Simulation summary

crystal  system  functional  Ti 3d share of the extra electron's orbital in the relaxed anion [%]  root-mean-square radius of the extra electron's orbital in the relaxed anion [Å]
gaseous Ti(NMe2)3(O2CH)  name: tris(dimethylamido)(formato)titanium  ωB97M-V//ωB97X-D3(BJ)  91  1.1